| crystal | symmetry | system | theory | remark | result |
|---|---|---|---|---|---|
| (101̄0) trigonal Zr₂NbC₂N surface | #164 | 5.6 Å thick film | GGA-PBEsol | - | mean NN distance 2.096 Å; slab thickness d between the centres of the outermost atoms 4.295 Å; minimum atomic pair distance r_min 2.045 Å |
| triclinic PtPdSe₂S₂ | #2 | neutral Pd antisite on the Pt site (site 2 of 2), 24-atom supercell, referenced to the pure elements | MACE-MPA-0 (machine-learned potential) | doubtful: it includes the strain energy of another functional's geometry | formation enthalpy -0.11 eV |
| trigonal InGa₂Bi₃ | #156 | neutral vacant Bi site (next to 1 Ga and 3 In), 24 atoms/cell | GGA-PBE | doubtful | D(E) averaged from about 0.4 eV below to about 0.4 eV above EF 0.297 states/eV per atom |
| trigonal Mg₃SbBi | #156 | In incorporated on the Mg sublattice (next to 3 Bi and 3 Sb), -0.8% biaxial strain in the (0001) plane, 1/18 doping | r2SCAN+D3(BJ) | - | substitution energy 1.11 eV |